Q: What does r2SCAN meta-GGA give for Nb5N6 (P63/mcm, hexagonal) ((11-20) biaxial strain, ε_∥ = +2%, ε_⊥ = 0) (remark: doubtful)?
A: The E_strained − E_unstrained is 17.78 meV atom⁻¹.

Task: estimate the PET-OMat-S (machine-learned potential) result for HfZrCo6B (P4mm) (-1.2% biaxial strain in the (100) plane).
Answer: E_strained − E_unstrained 4.116 meV atom⁻¹ and mean in-plane normal stress in the tension-positive convention -4.645 GPa

Task: estimate the optB88-vdW result for high quartz (SiO2) ((10-10) biaxial strain, ε_∥ = +2.4%, ε_⊥ = 0).
Answer: E_strained − E_unstrained 13.92 meV atom⁻¹ and mean in-plane normal stress in the tension-positive convention 6.374 GPa

Task: estimate the PET-OMAD-S (machine-learned potential) result for B2 NiAl (+1% [111] uniaxial strain).
Answer: E_strained − E_unstrained 0.948 meV atom⁻¹ and tension-positive uniaxial stress 2.571 GPa

Q: What does GFN1-xTB (tight binding) give for ordered Ge0.375Si0.625 (Cm, monoclinic) (-0.75% [100] uniaxial strain)?
A: The E_strained − E_unstrained is 0.511 meV atom⁻¹ and the tension-positive uniaxial stress is -0.956 GPa.

Q: What does GGA-PBE give for Ba2SnTiO6 (P4/mmm, tetragonal) (biaxial ε_∥ = +1.5%, (001) plane)?
A: The E_strained − E_unstrained is 5.201 meV atom⁻¹ and the mean in-plane normal stress in the tension-positive convention is 4.057 GPa.

Task: estimate the PET-MAD-S 1.6+D3(BJ) (machine-learned potential) result for a freestanding sheet of GaSe (+1.6% uniaxial strain along the shortest lattice vector, other dimensions fixed).
Answer: E_strained − E_unstrained 1.885 meV atom⁻¹ and uniaxial stress (tension positive) 1.210 N/m

Q: What does GGA-PBE give for Ta2NbVO10 (Pm) (+1.5% uniaxial strain along [001])?
A: The E_strained − E_unstrained is 1.797 meV atom⁻¹ and the tension-positive uniaxial stress is 2.892 GPa.

Q: What does GGA-PBEsol give for a freestanding sheet of SnPtSe4 (strained +1% along both in-plane axes)?
A: The E_strained − E_unstrained is 2.169 meV atom⁻¹ and the mean in-plane 2D stress (positive = tensile) is 0.839 N/m.

Q: What does GFN1-xTB (tight binding) give for ordered GaP0.5As0.25Sb0.25 (Amm2, orthorhombic) (+1.5% [100] uniaxial strain)?
A: The E_strained − E_unstrained is 1.479 meV atom⁻¹ and the tension-positive uniaxial stress is 1.239 GPa.

Task: estimate the PET-OMAD-S (machine-learned potential) result for ordered Ta0.2Nb0.8C (R-3m, rhombohedral) ((0001) biaxial strain, ε_∥ = +4.5%, ε_⊥ = 0).
Answer: E_strained − E_unstrained 79.78 meV atom⁻¹ and mean in-plane normal stress in the tension-positive convention 23.96 GPa

Task: estimate the SevenNet-0+D3(BJ) (machine-learned potential) result for ordered Cd0.5Hg0.5S0.5Te0.5 (P3m1, trigonal) (+1% [0001] uniaxial strain).
Answer: E_strained − E_unstrained 0.348 meV atom⁻¹ and tension-positive uniaxial stress 0.370 GPa

Task: estimate the GGA-PBEsol result for CaAgAs (P63/mmc, hexagonal) (+2% [11-20] uniaxial strain).
Answer: E_strained − E_unstrained 2.467 meV atom⁻¹ and tension-positive uniaxial stress 2.017 GPa

Task: estimate the rev-vdW-DF2 result for orthorhombic PdS2 ((001) biaxial strain, ε_∥ = -1.5%, ε_⊥ = 0).
Answer: E_strained − E_unstrained 6.402 meV atom⁻¹ and mean in-plane normal stress in the tension-positive convention -3.608 GPa

Q: What does PET-OMat-S (machine-learned potential) give for LiCu2P2 (I4/mmm, tetragonal) (+1.2% [001] uniaxial strain)?
A: The E_strained − E_unstrained is 1.056 meV atom⁻¹ and the tension-positive uniaxial stress is 1.991 GPa.

Q: What does SevenNet-0 (machine-learned potential) give for CdMnTi2O6 (R3, rhombohedral) (strained +2.4% in shear between [11-20] and [0001])?
A: The E_strained − E_unstrained is 0.703 meV atom⁻¹ and the τ is 0.808 GPa.

Task: estimate the MACE-MPA-0 (machine-learned potential) result for Al2TaNbO8 (Pnc2) (+1.5% biaxial strain in the (100) plane).
Answer: E_strained − E_unstrained 5.001 meV atom⁻¹ and mean in-plane normal stress in the tension-positive convention 5.065 GPa

Q: What does GGA-PBEsol give for LaSO (Cmce, orthorhombic) (biaxial ε_∥ = -1.5%, (001) plane)?
A: The E_strained − E_unstrained is 4.625 meV atom⁻¹ and the mean in-plane normal stress in the tension-positive convention is -2.637 GPa.

Q: What does PET-OMAD-S (machine-learned potential) give for LiLaAg2 (P4/mmm) (+1.6% uniaxial strain along [110])?
A: The E_strained − E_unstrained is 0.308 meV atom⁻¹ and the tension-positive uniaxial stress is 0.274 GPa.

Task: estimate the GGA-PBEsol result for B20 RuGe (P213, cubic) ((111) biaxial strain, ε_∥ = +2%, ε_⊥ = 0).
Answer: E_strained − E_unstrained 15.70 meV atom⁻¹ and mean in-plane normal stress in the tension-positive convention 8.529 GPa

Q: What does MACE-MPA-0+D3(BJ) (machine-learned potential) give for Sc2GeSiO7 (Cm, monoclinic) (biaxial ε_∥ = -1.5%, (001) plane)?
A: The E_strained − E_unstrained is 3.091 meV atom⁻¹ and the mean in-plane normal stress in the tension-positive convention is -2.742 GPa.

Task: estimate the PET-MAD-S 1.6 (machine-learned potential) result for rhombohedral Sb (R-3m) (+1% uniaxial strain along [11-20], other dimensions held).
Answer: E_strained − E_unstrained 0.796 meV atom⁻¹ and tension-positive uniaxial stress 0.799 GPa

Q: What does LDA (VWN) give for TaZn2 (Fd-3m) (-1% uniaxial strain along [111]) (remark: doubtful: it includes the strain energy of another functional's geometry)?
A: The E_strained − E_unstrained is -4.230 meV atom⁻¹.

Task: estimate the GGA-PBEsol result for ordered Hg0.5Zn0.5S (P3m1, trigonal) (strained +2.25% in shear between [1-100] and [11-20]).
Answer: E_strained − E_unstrained 0.706 meV atom⁻¹ and τ 0.457 GPa